With r²SCAN+D4, we obtain for trigonal AsTe₂ (P3̄m1) a density of 6.29 g/cm³, an energy above competing phases of 106 meV/atom and a states at Fermi level of 0.61 per eV per atom.
Calculations on orthorhombic CdI₆Zn₂ (Fdd2) with r²SCAN+rVV10 yield a density of 4.42 g/cm³, an energy above competing phases of 25 meV/atom and a cohesive energy of 2.15 eV/atom.